Within DFT (PBEsol), Ti6RhCu (Cmmm, No. 65) is found to have a density of states N(E) averaged over approximately EF ± 0.4 eV of 1.106 states/eV per atom and a relative energy vs. I4/mmm ordering of 8.823 meV/atom. Ag2InAsS4 (I-4) was studied in MS2, where its electron effective mass equals 0.55 m_0.